We ran r2SCAN+rVV10 on C20H24N2 in No. 2 and found that its average Bader charge of C is 0.09 e, its average Bader charge of H is 0.03 e and its average Bader charge of N is -1.29 e. When Na3GaNp3S8 in No. 166 is calculated with DFT-r2SCAN, the average Bader charge of Na is 0.87 e, the average Bader charge of Ga is 1.35 e, the average Bader charge of Np is 1.94 e and the average Bader charge of S is -1.22 e. When TlPuBr5 in C2/c is calculated with r2SCAN+U, the average Bader charge of Tl is 0.76 e, the average Bader charge of Pu is 2.09 e and the average Bader charge of Br is -0.57 e. We ran DFT-r2SCAN on Ba2BiInO6 in No. 225 and found that its average Bader charge of Ba is 1.60 e, its average Bader charge of Bi is 2.62 e, its average Bader charge of In is 2.02 e and its average Bader charge of O is -1.31 e. We ran DFT-r2SCAN on V6NS2 in C2/m and found that its average Bader charge of V is 0.80 e, its average Bader charge of N is -1.71 e and its average Bader charge of S is -1.55 e. When Cs6Fe2O5 in No. 8 is calculated with r2SCAN+U+rVV10, the average Bader charge of Cs is 0.77 e, the average Bader charge of Fe is 1.14 e and the average Bader charge of O is -1.38 e. We ran DFT-r2SCAN on Ca3Si5 in Fdd2 and found that its average Bader charge of Ca is 1.38 e and its average Bader charge of Si is -0.83 e. When EuHgSnS4 in No. 40 is calculated with r2SCAN+rVV10, the average Bader charge of Eu is 1.58 e, the average Bader charge of Hg is 0.58 e, the average Bader charge of Sn is 1.57 e and the average Bader charge of S is -0.94 e. When Rb4Zn3F10 in No. 139 is calculated with DFT-r2SCAN, the average Bader charge of Rb is 0.90 e, the average Bader charge of Zn is 1.51 e and the average Bader charge of F is -0.81 e. We ran r2SCAN+rVV10 on Nb7Te12 in No. 12 and found that its average Bader charge of Nb is 1.15 e and its average Bader charge of Te is -0.67 e. When C12H10Cl2HgN4O2 in P2/c is calculated with r2SCAN+rVV10, the average Bader charge of Hg is 0.89 e, the average Bader charge of C is 0.43 e, the average Bader charge of O is -1.25 e, the average Bader charge of N is -1.11 e, the average Bader charge of H is 0.20 e and the average Bader charge of Cl is -0.53 e. When ScTi2Fe9 in No. 166 is calculated with DFT-r2SCAN, the average Bader charge of Sc is 1.59 e, the average Bader charge of Ti is 1.28 e and the average Bader charge of Fe is -0.46 e. We ran DFT-r2SCAN on TmOs2 in No. 194 and found that its average Bader charge of Tm is 1.61 e and its average Bader charge of Os is -0.81 e. We ran DFT-r2SCAN on ScPd2Al4 in No. 62 and found that its average Bader charge of Sc is 1.50 e, its average Bader charge of Pd is -3.37 e and its average Bader charge of Al is 1.31 e. We ran DFT-r2SCAN on HfTiCAs in P-3m1 and found that its average Bader charge of Hf is 1.82 e, its average Bader charge of Ti is 1.62 e, its average Bader charge of C is -2.10 e and its average Bader charge of As is -1.34 e. When C12H8F3N3O in No. 2 is calculated with r2SCAN+rVV10, the average Bader charge of C is 0.50 e, the average Bader charge of H is 0.15 e, the average Bader charge of O is -1.22 e, the average Bader charge of N is -1.29 e and the average Bader charge of F is -0.68 e. When Y4Ni3Cu in No. 25 is calculated with DFT-r2SCAN, the average Bader charge of Y is 1.49 e, the average Bader charge of Ni is -1.53 e and the average Bader charge of Cu is -1.37 e. When Y5IrPd2 in No. 55 is calculated with DFT-r2SCAN, the average Bader charge of Y is 1.50 e, the average Bader charge of Ir is -2.94 e and the average Bader charge of Pd is -2.28 e. When SrGeP2 in No. 122 is calculated with DFT-r2SCAN, the average Bader charge of Sr is 1.48 e, the average Bader charge of Ge is 0.72 e and the average Bader charge of P is -1.10 e. We ran r2SCAN+rVV10 on C15H18F2O4 in No. 4 and found that its average Bader charge of C is 0.27 e, its average Bader charge of H is 0.11 e, its average Bader charge of O is -1.15 e and its average Bader charge of F is -0.68 e. When CuNi3Se6 in No. 146 is calculated with DFT-r2SCAN, the average Bader charge of Cu is 0.53 e, the average Bader charge of Ni is 0.49 e and the average Bader charge of Se is -0.34 e. When Al4V2O9 in No. 165 is calculated with r2SCAN+U, the average Bader charge of Al is 2.59 e, the average Bader charge of V is 1.95 e and the average Bader charge of O is -1.58 e. When Cs2HPO3 in No. 62 is calculated with DFT-r2SCAN, the average Bader charge of Cs is 0.88 e, the average Bader charge of H is -0.65 e, the average Bader charge of P is 3.64 e and the average Bader charge of O is -1.59 e. When AcBiOS2 in No. 129 is calculated with DFT-r2SCAN, the average Bader charge of Bi is 1.33 e, the average Bader charge of Ac is 2.21 e, the average Bader charge of O is -1.43 e and the average Bader charge of S is -1.06 e. We ran r2SCAN+rVV10 on C13H12BF2N3 in No. 2 and found that its average Bader charge of C is 0.14 e, its average Bader charge of H is 0.07 e, its average Bader charge of B is 2.42 e, its average Bader charge of N is -1.11 e and its average Bader charge of F is -0.86 e. When Nb4Ru5In in P4/mmm is calculated with DFT-r2SCAN, the average Bader charge of Nb is 1.19 e, the average Bader charge of Ru is -1.04 e and the average Bader charge of In is 0.44 e. We ran r2SCAN+U on LiV4O10 in P1 and found that its average Bader charge of Li is 0.92 e, its average Bader charge of V is 2.25 e and its average Bader charge of O is -0.99 e. We ran r2SCAN+rVV10 on Ba3Al2S6 in No. 15 and found that its average Bader charge of Ba is 1.52 e, its average Bader charge of Al is 2.34 e and its average Bader charge of S is -1.54 e. When CaLaCu4 in No. 71 is calculated with DFT-r2SCAN, the average Bader charge of Ca is 1.39 e, the average Bader charge of La is 1.42 e and the average Bader charge of Cu is -0.70 e. When Na3InPu3Se8 in No. 166 is calculated with r2SCAN+rVV10, the average Bader charge of Na is 0.86 e, the average Bader charge of In is 1.25 e, the average Bader charge of Pu is 1.79 e and the average Bader charge of Se is -1.15 e. We ran DFT-r2SCAN on CaLaO(BO3) in No. 62 and found that its average Bader charge of Ca is 1.63 e, its average Bader charge of La is 2.14 e, its average Bader charge of B is 2.39 e and its average Bader charge of O is -1.54 e. We ran DFT-r2SCAN on Rb2PbPuO6 in No. 166 and found that its average Bader charge of Rb is 0.86 e, its average Bader charge of Pb is 1.83 e, its average Bader charge of Pu is 2.72 e and its average Bader charge of O is -1.04 e.